(110)-oriented rock-salt MgO/CaO superlattice, 2 and 2 cation planes in turn, stress-free, space group Pmmn
functional: DD-PBE0 on r2SCAN+rVV10 geometries
remark: not checked against measurements
computed electronic band gap: 7.04 eV

polar orthorhombic (Pca21) Hf0.5Zr0.5O2 with La on 3.12% of the cation sites and Ta on 3.12% of the cation sites, stress-free, one quasi-random Hf15Zr15LaTaO64 cell, uniform polarization reversal with oxygen crossing the cation planes, through Pbcm
functional: HSE06 on r2SCAN+rVV10 geometries
computed electronic band gap (at the transition state): 5.27 eV

perovskite CaTiO3 with 1 Ti for Ca and 1 Ca vacancy in 8 formula units, lowest arrangement found, stress-free, space group Pmm2
functional: DD-PBE0 on r2SCAN+rVV10 geometries
remark: not checked against measurements
computed electronic band gap: 3.81 eV

cation–anion co-doped tetragonal HfO2 (P42/nmc) with Nb on 12.5% of cation sites and N on 6.25% of anion sites, stress-free, one quasi-random Hf28Nb4O60N4 cell
functional: GGA-PBEsol
remark: not checked against measurements
computed electronic band gap (counting any defect levels): 3.08 eV

Ce-doped polar orthorhombic HfO2 (Pca2₁) with Ce on 6.25% of cation sites, clamped to the polar phase's (111) plane at +2% biaxial strain, in its own lowest orientation, one quasi-random Hf30Ce2O64 cell
functional: r2SCAN+rVV10
remark: not checked against measurements
computed electronic band gap (counting any defect levels): 2.30 eV

B1-phase Al0.83Sc0.17N with Gd occupying 8.33% of cation sites, stress-free, one quasi-random Al36Sc8Gd4N48 cell
functional: HSE06 on r2SCAN+rVV10 geometries
remark: this method missed its lab check; 4f levels left out
computed electronic band gap (counting any defect levels): 2.51 eV

tetragonal (P42/nmc) Hf0.5Zr0.5O2 with Si on 6.25% of the cation sites, clamped to the polar phase's (001) plane at +1% biaxial strain, in its own lowest orientation, one quasi-random Hf15Zr15Si2O64 cell
functional: HSE06 on r2SCAN+rVV10 geometries
remark: not checked against measurements; the tetragonal cell is distorted, and is tetragonal only on average
computed electronic band gap (counting any defect levels): 5.81 eV

B3-type AlN with B at 6.25% cation-site occupancy, stress-free, one quasi-random Al45B3N48 cell
functional: GGA-PBEsol
remark: the same calculation in HSE06 missed its lab check
computed electronic band gap (counting any defect levels): 3.11 eV

polar orthorhombic (Pca21) ZrO2 with Te on 6.25% of the cation sites, stress-free, one quasi-random Zr30Te2O64 cell, lowest unconstrained path found for polarization reversal in 32 formula units
functional: HSE06 on r2SCAN+rVV10 geometries
computed electronic band gap (at the transition state): 4.46 eV

layered hexagonal phase of Al0.67Sc0.33N containing magnesium at 2.08% and hafnium at 2.08% of the cation sites, constrained to stay flat, stress-free, one quasi-random Al30Sc16HfMgN48 cell
functional: HSE06 on r2SCAN+rVV10 geometries
remark: this method missed its lab check
computed electronic band gap (counting any defect levels): 2.79 eV

HfO2 (polar orthorhombic Pca2₁) doped with Y on 12.5% of the cation sublattice and charge-balanced by vacancies on 3.12% of O sites, stress-free, one quasi-random Hf28Y4O62 cell, uniform polarization reversal through the tetragonal structure
functional: HSE06 on r2SCAN+rVV10 geometries
computed electronic band gap (at the transition state): 5.63 eV

monoclinic (P21/c) Hf0.5Zr0.5O2 with La on 12.5% of the cation sites and Ta on 12.5% of the cation sites, stress-free, one quasi-random Hf12Zr12La4Ta4O64 cell
functional: HSE06
remark: not checked against measurements
computed electronic band gap (counting any defect levels): 5.04 eV

polar orthorhombic (Pca21) ZrO2 with Gd on 6.25% of the cation sites and compensating vacancies on 1.56% of the O sites, (111) film at -1% biaxial strain, one quasi-random Zr30Gd2O63 cell
functional: r²SCAN
remark: not checked against measurements; 4f levels left out
computed electronic band gap (counting any defect levels): 4.00 eV

Ge-doped polar orthorhombic Hf0.5Zr0.5O2 (Pca2₁) with Ge on 6.25% of cation sites, (111) film at +1% biaxial strain, one quasi-random Hf15Zr15Ge2O64 cell, uniform polarization reversal through the tetragonal structure
functional: HSE06 on r2SCAN+rVV10 geometries
remark: the tetragonal structure is distorted
computed electronic band gap (at the transition state): 5.72 eV

Hf0.5Zr0.5O2 (polar orthorhombic Pca2₁) doped with Ca on 9.38% of the cation sublattice and charge-balanced by vacancies on 4.69% of O sites, stress-free, one quasi-random Zr15Hf14Ca3O61 cell, uniform polarization reversal with oxygen crossing the cation planes, through Pbcm
functional: HSE06 on r2SCAN+rVV10 geometries
remark: a more distorted form of the stress-free polar phase is lower
computed electronic band gap (at the transition state): 4.80 eV

ZB Al0.67Sc0.33N:Be (Be on 6.25% of cation sites, compensating V_N on 2.08% of N sites), stress-free, one quasi-random Al29Sc16Be3N47 cell
functional: HSE06 on r2SCAN+rVV10 geometries
remark: this method missed its lab check
computed electronic band gap (counting any defect levels): 2.40 eV

Zn-Nb co-doped wurtzite GaN with 25% Zn and 12.5% Nb on the cation sites, stress-free, one quasi-random Ga30Zn12Nb6N48 cell, lowest unconstrained path found for polarization reversal in 48 formula units
functional: HSE06 on r2SCAN+rVV10 geometries
computed electronic band gap (at the transition state): 2.11 eV

bilayer of α-In2Se3-type Ga2Se3 (fourfold side down) in AbBcA BaAcB stacking, sites lettered from the bottom, anions in capitals
functional: HSE06 on r2SCAN+rVV10 geometries
remark: not checked against measurements
computed electronic band gap: 0.61 eV

CaTiO3 perovskite, (001) film at -1% biaxial strain, space group Pm
functional: HSE06 on r2SCAN+rVV10 geometries
remark: not checked against measurements
computed electronic band gap: 4.05 eV

yttrium-doped wurtzite AlN (16.7% of cation sites), (0001) film at +2% biaxial strain, one quasi-random Al40Y8N48 cell, uniform polarization reversal through the layered hexagonal structure
functional: HSE06 on r2SCAN+rVV10 geometries
computed electronic band gap (at the transition state): 3.17 eV

layered hexagonal (held flat) Al0.67Sc0.33N with Mg on 8.33% of the cation sites and Ti on 8.33% of the cation sites, stress-free, one quasi-random Al24Sc16Ti4Mg4N48 cell
functional: HSE06 on r2SCAN+rVV10 geometries
remark: this method missed its lab check
computed electronic band gap (counting any defect levels): 1.85 eV

B3-type ZnO with Mg at 58.3% cation-site occupancy, stress-free, one quasi-random Mg28Zn20O48 cell
functional: HSE06 on r2SCAN+rVV10 geometries
remark: this method missed its lab check
computed electronic band gap (counting any defect levels): 3.81 eV

Si-doped rutile TiO2 (1 Si replacing Ti in 8 formula units), (101) film clamped to the lattice of RuO2, space group P-1
functional: DD-PBE0 on r2SCAN+rVV10 geometries
remark: not checked against measurements
computed electronic band gap: 3.15 eV

perovskite-phase SrTiO3 with La occupying 4 of the Sr sites and Sc occupying 4 of the Ti sites in 8 formula units, one quasi-random cell, stress-free, space group P1
functional: HSE06 on r2SCAN+rVV10 geometries
remark: not checked against measurements
computed electronic band gap: 4.10 eV

B3-type AlN with Y at 50% cation-site occupancy, stress-free, one quasi-random Al24Y24N48 cell
functional: LDA
remark: the same calculation in HSE06 missed its lab check
computed electronic band gap (counting any defect levels): 2.26 eV

P21/c Hf0.5Zr0.5O2 with 12.5% of the cations replaced by B, charge-balanced by O vacancies at 3.12% site concentration, stress-free, one quasi-random Hf14Zr14B4O62 cell
functional: HSE06
remark: not checked against measurements
computed electronic band gap (counting any defect levels): 5.46 eV

non-polar orthorhombic (Pbcn) Hf0.5Zr0.5O2 with Ta on 3.12% of the cation sites and N on 1.56% of the anion sites, stress-free, one quasi-random Zr16Hf15TaO63N cell
functional: GGA-PBEsol
remark: not checked against measurements
computed electronic band gap (counting any defect levels): 3.83 eV

polar orthorhombic (Pca21) Hf0.5Zr0.5O2 with W on 12.5% of the cation sites and compensating vacancies on 6.25% of the cation sites, stress-free, one quasi-random Zr14Hf12W4O64 cell, uniform polarization reversal with the polar and spacer layers swapping roles
functional: HSE06 on r2SCAN+rVV10 geometries
remark: the polar phase is strongly distorted
computed electronic band gap (at the transition state): 4.00 eV

Zn-Ti co-doped wurtzite AlN with 25% Zn and 25% Ti on the cation sites, stress-free, one quasi-random Al24Zn12Ti12N48 cell, lowest unconstrained path found for polarization reversal in 48 formula units
functional: HSE06 on r2SCAN+rVV10 geometries
computed electronic band gap (at the transition state): 2.28 eV

AbC/AcB structure of antiparallel (AP) bilayer SnSe2, under a vertical pressure of 1 GPa, sites lettered from the bottom, anions in capitals
functional: rev-vdW-DF2 with spin-orbit coupling
remark: not checked against measurements
computed electronic band gap: 0.52 eV

monoclinic (P21/c) ZrO2 with Sc on 12.5% of the cation sites and compensating vacancies on 3.12% of the O sites, stress-free, one quasi-random Zr28Sc4O62 cell
functional: HSE06 on r2SCAN+rVV10 geometries
remark: not checked against measurements
computed electronic band gap (counting any defect levels): 4.93 eV

cation–anion co-doped tetragonal HfO2 (P42/nmc) with Nb on 6.25% of cation sites and N on 3.12% of anion sites, stress-free, one quasi-random Hf30Nb2O62N2 cell
functional: HSE06
remark: not checked against measurements; the tetragonal cell is distorted, and is tetragonal only on average
computed electronic band gap (counting any defect levels): 4.94 eV